Simulation summary

At the PBEsol level, ZnCdMgS3 (space group Cm) shows a formation energy of -1.0 eV/atom.
In experiments on AgGaS2 (I-42d), the band gap is 2.7 eV (300 K, thermal gap). At the HSE06 level, AGS (space group Pmn21) shows a computed band gap of 0.8 eV.
At the AM05 level, Fe on the Bi site (Fe_{Bi}) in Bi2Y3S (space group P-3m1) (1 in 8) shows a density of states within about 0.4 eV of the Fermi level of 0.460 states/eV per atom.
According to HSE06, NbVO4 (001) (space group C2/m) (12.5 Å film) has a computed band gap of 2.5 eV.
At the SCAN+rVV10 level, Cd substituting for Al (site 4 of 4) in Al7N2As5 (space group Cm) (1 in 14) shows a substitution energy of 1.7 eV.
At the PET-OMat-S (machine-learned potential) level, Ta2Mn2NbNi (space group C2/m) shows a volume of 14 Å³/atom.
According to PET-OMAD-S (machine-learned potential), Zr4IrGa (space group I422) has an elastic constant C44 of 37.68 GPa, a Poisson's ratio (Hill average) of 0.408, a longitudinal speed of sound in a polycrystal of 4.071 km/s, a transverse speed of sound in a polycrystal of 1.607 km/s and an elastic Debye temperature of 201.8 K.
At the HSE06 level, OsBaF6 (11-20) (space group R-3m) (11.3 Å film) shows an electron affinity of 4.8 eV.
At the HSE06 level, a neutral Au monovacancy (V_{Au}) (site 1 of 3) in Ga3InAu4Sr2 (space group P-4m2) (30-atom cell, from the pure elements) (remark: doubtful: it includes the strain energy of another functional's geometry) shows a formation energy of 1.1 eV.
According to r²SCAN+D3(BJ), MoCs2OBr5 (100) (space group I4mm) (15.0 Å film) has a largest spin moment on one atom of 0.461 μB.
At the LDA level, the (0001) surface of Ag4In (space group R-3m) (11.7 Å film) (remark: doubtful: it includes the strain energy of another functional's geometry) shows a surface energy of 1.2 J/m2.
At the LDA level, Sn2NiMg (space group Cmmm) (remark: doubtful: it includes the strain energy of another functional's geometry) shows a formation energy of -0.2 eV/atom.
At the rev-vdW-DF2 level, a (100)-cut slab of In2Sr2O5 (about 14 Å thick (on the ordered crystal's own axes)) shows an ionization energy of 4.3 eV.
At the MACE-MPA-0 (machine-learned potential) level, Mg4SrO5 (space group C2/m) shows a volume of 12 Å³/atom.
At the vdW-DF2 level, CsBiSTe (space group R3m) shows a computed widest gap near the Fermi level of 1.115 eV and a computed gap between filled and empty levels of 1.115 eV.
At the HSE06 level, Y2Sc3GaN6 (space group C2/m) shows a computed band gap of 1.3 eV.
According to PBEsol, a neutral Ag-on-Au antisite defect (Ag_{Au}) in AgAuHf (space group P4/nmm) (24-atom cell) has a density of states within about 0.4 eV of the Fermi level of 0.400 states/eV per atom.
At the PET-OMat-S (machine-learned potential) level, W on the Mn site (W_{Mn}) in G-phase Al12Mn (1 in 4) shows a substitution energy of 0.2 eV.
According to LDA+U, S on the O site (S_{O}) (next to 1 Zn) in ZnCoSr2O2Se2 (space group Cm) (1 in 8) has a net spin moment of the cell of 0.000 μB and a largest spin moment on one atom of 2.474 μB.
At the r2SCAN level, MgHg2SeTe2 (space group Cm) shows a computed smallest direct gap of 0.440 eV.
At the HISS level, Zn on the Ge site (Zn_{Ge}) in Co5Ge3 (space group P63/mcm) (1 in 12) (remark: doubtful: the run may have ended in a false, metastable or unconverged electronic or spin state) shows a density of states within about 0.4 eV of the Fermi level of 0.124 states/eV per atom, a spin polarisation near the Fermi level of 35.14 %, a net spin moment of the cell of 28 μB and a largest spin moment on one atom of 1.658 μB.
At the HSE06 level, the (100) surface of SrNiGa3 (space group I4mm) (8.5 Å film) shows a work function of 3.7 eV.
At the r2SCAN level, Sn2Au2PdSb2 (space group C2/m) shows a formation energy of -0.2 eV/atom.
At the r2SCAN level, Zn substituting for Pd (12-fold site) in Pd8AuSn6 (space group R-3) (1 in 16) shows a substitution energy of -0.2 eV.